Calculated properties

Task: estimate the optB88-vdW result for WMoTe4 in P-6m2 (+1% biaxial strain in the (0001) plane).
Answer: volume 27.3 Å3/atom